{"formula": "P21/c Ca3WO6(001) on Fm-3m BaTe(100)", "xc": "r2SCAN+rVV10", "work of separation [J/m²]": 0.66, "shortest distance across [Å]": 2.53, "interface dipole [eV]": -0.97}
{"formula": "F-43m InP(110) on Pnma SnSe(100)", "xc": "r2SCAN+rVV10", "work of separation [J/m²]": 0.44, "shortest distance across [Å]": 2.67, "interface dipole [eV]": 0.73}
{"formula": "Nb(100) on a rhombohedral CuAlO2(01-12) substrate", "xc": "r2SCAN+rVV10", "remark": "this method failed a lab check: work of separation", "work of separation [J/m²]": 1.78}
{"formula": "Fd-3m Si(110) on Pnna BiNbO4(010)", "xc": "r2SCAN+rVV10", "work of separation [J/m²]": 1.20, "shortest distance across [Å]": 1.65, "interface dipole [eV]": 2.13}
{"formula": "Ta4N5(100) on an As2Te3(001) substrate", "xc": "r2SCAN+rVV10", "remark": "this method failed a lab check: work of separation", "work of separation [J/m²]": 1.84}
{"formula": "Fe2O3(0001) on a Bi2Se3(0001) substrate", "xc": "r2SCAN+rVV10", "work of separation [J/m²]": 0.69, "shortest distance across [Å]": 2.54, "interface dipole [eV]": -1.03}
{"formula": "ZrTe2(0001) on a hexagonal MoS2(0001) substrate", "xc": "r2SCAN+rVV10", "remark": "this method failed a lab check: work of separation", "work of separation [J/m²]": 0.27}
{"formula": "Pnma LaYO3(100) on Pnma SnS(100)", "xc": "r2SCAN+rVV10", "work of separation [J/m²]": 0.70, "shortest distance across [Å]": 2.20, "interface dipole [eV]": -0.89}